nitrogen incorporated in place of oxygen in a low-density amorphous InGaZnO4 network (mass density 5.24 g/cm³), at an O site originally bonded to Ga at 1.82 Å, Zn at 1.90 Å, In at 2.11 Å by HISS (remark: a learned potential made the glass; not checked against measurements, and a related check on crystals missed; a single hole may be bound too weakly; one site in one model; includes a lasting rearrangement of the glass) → charge-state transition level (0/−) under the CBM 1.13 eV, charge-state transition level (0/−) referenced to the VBM 2.42 eV
H at an interstitial site in a-Ga2O3, mean over samples by r²SCAN (remark: a learned potential made the glass; not checked against measurements; the RPA puts such levels lower in energy) → (+1/-1) CTL below the CBM (minimum-energy site for each charge, hydridic H only at -1) -0.37 eV, E_CBM − ε(+1/-1), each charge state in its own ground-state site -0.23 eV
fluorine-on-oxygen substitutional defect in amorphous indium-gallium-zinc oxide (In:Ga:Zn molar ratio of 3:1:1), at an O site originally bonded to Ga at 2.00 Å, In at 2.19 Å, In at 2.32 Å, In at 2.34 Å by DD-PBE0 (remark: a learned potential made the glass; not checked against measurements; one site in one model) → charge-state transition level (+/−) under the CBM -0.41 eV
a-In-Zn-O (In:Zn = 1:1) containing an O_i defect, at a site where it rests at charge 0 as a peroxide ion, with O bonded to Zn at 2.01 Å, Zn at 2.09 Å, In at 2.22 Å, and O bonded to In at 2.15 Å, In at 2.46 Å by HSE06 (relaxed in HSE06) (remark: a learned potential made the glass; not checked against measurements, and a related check on crystals missed; one site in one model) → charge-state transition level (0/−) under the CBM 0.35 eV, charge-state transition level (−/2−) under the CBM 1.29 eV, charge-state transition level (0/2−) referenced to the VBM 1.23 eV, charge-state transition level (0/−) referenced to the VBM 1.70 eV, charge-state transition level (−/2−) referenced to the VBM 0.75 eV
hydrogen interstitial (H_i) in a-In-Ga-Zn-O with In:Ga:Zn = 1:2:1, 171-atom sample no. 3 by HSE06 (relaxed in HSE06) (remark: a learned potential made the glass; not checked against measurements; the RPA puts such levels lower in energy) → (+1/-1) CTL below the CBM (minimum-energy site for each charge, hydridic H only at -1) -0.70 eV, E_CBM − ε(+1/-1), each charge state in its own ground-state site -0.59 eV
substitutional N on the O site in amorphous In-Zn-O (In:Zn = 2:1), at an O site originally bonded to In at 2.10 Å, In at 2.18 Å, In at 2.26 Å, In at 2.26 Å by DD-PBE0 (remark: a learned potential made the glass; not checked against measurements, and a related check on crystals missed; a single hole may be bound too weakly; one site in one model) → charge-state transition level (+/0) under the CBM 0.04 eV, charge-state transition level (0/−) under the CBM 0.69 eV, charge-state transition level (+/0) referenced to the VBM 2.48 eV, charge-state transition level (0/−) referenced to the VBM 1.83 eV
F on O's site in amorphous In-Ga-Zn oxide (In:Ga:Zn = 2:2:1), at an O site originally bonded to In at 2.05 Å, In at 2.07 Å, In at 2.14 Å by r²SCAN (remark: a learned potential made the glass; not checked against measurements; one site in one model; includes a lasting rearrangement of the glass) → charge-state transition level (+/−) under the CBM -1.04 eV
oxygen interstitial (O_i) in a-In-Ga-Zn-O with In:Ga:Zn = 3:1:2, at a site where it rests at charge 0 as a peroxide ion, with O bonded to In at 2.12 Å, In at 2.20 Å, and O bonded to Zn at 2.03 Å, In at 2.19 Å, In at 2.27 Å by r²SCAN (remark: a learned potential made the glass; not checked against measurements, and a related check on crystals missed; a single hole may be bound too weakly; one site in one model) → charge-state transition level (0/−) under the CBM 0.87 eV, charge-state transition level (−/2−) under the CBM 0.50 eV, charge-state transition level (0/−) referenced to the VBM 0.30 eV, charge-state transition level (−/2−) referenced to the VBM 0.68 eV